DFT results

When spinel ZnGa2O4 in Fd-3m (+1.5% uniaxial strain along [110]) is calculated with HSE06, the calculated bandgap is 4.31 eV.

When tetragonal Pd4W in I4/m is calculated with r2SCAN, the mean atomic volume is 14.8 Å3/atom.